| Compound | Symmetry | System | Theory | Remark | Result |
|---|---|---|---|---|---|
| Zr5Ti4Ir4(1 0 1) surface | I4/m | 7.9 Å thick film | MS1 | - | theoretical bandgap energy 0.00 eV |
| Y3MoC3 | Cmcm | lanthanum at the yttrium position (La_Y) (site 1 of 2), with 16.7% lanthanum | DFT-PBEsol | - | DOS near EF (about ±0.4 eV) 0.399 states/eV per atom |
| Ba3Ga2Al3 | P63/mmc | indium at the gallium position (In_Ga), 1 of 8 replaced | DFT-PBEsol | - | DOS near EF (about ±0.4 eV) 0.471 states/eV per atom |
| TaCuZn2 | Cmmm | - | DFT (r2SCAN) | - | volume per atom 14.1 Å3/atom |
| BiGaO3(0 0 1) surface | P21/c | 11.3 Å thick film | r2SCAN+rVV10 | - | theoretical smallest valence-to-conduction band gap at the same k-point 3.461 eV |
| In5N2PAs2 | R3m | - | hybrid DFT (HSE06) | - | DOS near EF (about ±0.2 eV) 0.067 states/eV per atom |
| CsHSe(11-20) surface | R3m | 14.0 Å thick film | DFT (r2SCAN) | - | VBM depth below vacuum 4.54 eV |
| InSnSb | R3m | - | r2SCAN+SOC | - | E_form 0.01 eV per atom |
| LaCeCuO4 | Cmcm | - | MACE-MPA-0 (machine-learned potential) | - | θD from elastic constants 394.7 K |
| V3Co7 | C2/m | - | DFT-PBEsol | - | E_form -0.20 eV per atom |
| VOF3 | - | neutral missing oxygen atom (Va_O) in a sheet, periodic cell with 40 atoms | DFT (LDA) | doubtful | VBM depth below vacuum 6.96 eV |
| AuCuSnBi | P3m1 | - | DFT-PBEsol | - | minimum optical phonon frequency ω_min at the Γ point (imaginary modes negative) 74.39 cm⁻¹ |
| In5P3Sb2(1 0 0) surface | C2 | 14.5 Å thick film | HISS+SOC | - | VBM depth below vacuum 4.83 eV |
| PbSe2 | I4/mcm | lutetium at the lead position (Lu_Pb), with 6.25% lutetium | DFT (r2SCAN) | - | a-axis lattice constant 6.473 Å; unit cell dimension c 7.749 Å; mean distance between the dopant and its 8 nearest neighbours 2.969 Å; relative change in volume per atom -0.821 % |
| SrI2 | Pbca | chlorine at the iodine position (Cl_I) (3-fold site), 1 of 16 replaced | DFT-PBEsol | - | theoretical widest gap in the density of states around EF 3.739 eV; theoretical gap between the highest occupied and lowest unoccupied levels 3.739 eV |
| Mg2Cd2Hg4Te7Se | I4mm | - | DFT (r2SCAN) | - | volume per atom 27.6 Å3/atom |